{"compound": "Fe3Pd12Ag", "space_group": "P4/mmm, No. 123", "method": "DFT (r2SCAN)", "magnetic moment [μB per atom]": 0.88}
{"compound": "Hf2PS", "space_group": "R3m, No. 160", "method": "DFT (r2SCAN)", "field gradient Vzz (P) [×10²¹ V/m²]": 0.19, "field gradient's asymmetry (P)": 0.00, "field gradient Vzz (S) [×10²¹ V/m²]": 0.97, "field gradient's asymmetry (S)": 0.00, "quadrupole coupling size (S) [MHz]": 1.63, "highest NQR line (S) [MHz]": 0.814}
{"compound": "Ga4SnTe7", "space_group": "Pmn21, No. 31", "method": "r²SCAN+rVV10 shifted to the HSE06 gap", "computed onset above band gap [eV]": 0.24, "onset of direct absorption at 10 per μm [eV]": 2.17, "direct absorption at 589 nm [per μm]": 6.1, "efficiency of an ideal solar cell 0.5 μm thick by direct absorption [%]": 24.5}
{"compound": "Cs5Ac2F12", "space_group": "C2/m", "method": "DFT (r2SCAN)", "resistivity times mean free path along worst axis [×10⁻¹⁶ Ω m²]": 348, "spin polarisation of current [%]": -100}
{"compound": "K3TeF7", "space_group": "Cm", "method": "r²SCAN shifted to the HSE06 gap", "refractive index at 589 nm (nearly perpendicular to the bc plane)": 1.52, "refractive index at 589 nm (along b)": 1.53, "refractive index at 589 nm (at 3° from c)": 1.53}
{"compound": "ScIrGe", "space_group": "Pnma, No. 62", "method": "DFT (r2SCAN)", "states at Fermi level with spin-orbit coupling [per eV per atom]": 0.23}
{"compound": "CsKNa2I4", "space_group": "P2/m", "method": "hybrid DFT (HSE06)", "computed least direct gap [eV]": 4.65, "computed band gap with spin-orbit coupling [eV]": 4.32, "computed least direct gap with spin-orbit coupling [eV]": 4.32}
{"compound": "Ca2ZnGa2", "space_group": "C2/m, No. 12", "method": "DFT (r2SCAN)", "elastic constant (C44) [GPa]": 38.5, "elastic constant (C55) [GPa]": 28.5, "elastic constant (C66) [GPa]": 32.3, "elastic constant (C15) [GPa]": -2.6, "elastic constant (C25) [GPa]": 4.3, "elastic constant (C35) [GPa]": 3.1}